Task: estimate the PBEsol result for a single molybdenum adatom on the (111) surface of copper whose outermost layer is 25 at.% molybdenum (remark: functionals disagree on its spin; the added element's arrangement is assumed).
Answer: distance to the nearest Mo atom (at its lowest site) 2.07 Å, height above the clean surface's outermost atom (at its lowest site) 1.69 Å, Bader charge (at its lowest site) 0.31 e and magnitude of its Hirshfeld spin moment (at its lowest site) 0.08 μB

Task: estimate the r2SCAN+rVV10 result for a single Pt adatom on Mo(110) under 1.5% of biaxial compression.
Answer: distance to the nearest Mo atom (at the easiest hop's saddle) 2.47 Å, height above the clean surface's outermost atom (at the easiest hop's saddle) 2.00 Å, Bader charge (at the easiest hop's saddle) -0.77 e and magnitude of its Hirshfeld spin moment (at the easiest hop's saddle) 0.00 μB